{"formula": "3C-silicon carbide", "case": "rhodium replacing silicon, 3C polytype, charge -1, spin 1, about Cs symmetry, nucleus: C with 3 Si at 1.84 to 1.87 Å and 1 Rh at 2.02 Å, 2.02 Å from the atom with the most spin, mean of 2 alike", "xc": "HSE06", "remark": "the ground state is unsure", "isotropic ¹³C hyperfine coupling constant [MHz]": 2.44, "¹³C anisotropic hyperfine parameter b (A∥ = a + 2b) [MHz]": 4.58, "net unpaired spin inside the atomic Voronoi polyhedron [electrons]": 0.119, "s contribution to the site's PAW-sphere spin magnetisation [electrons]": 0.002, "net p-electron spin within the atom's projector augmented-wave sphere [electrons]": 0.049}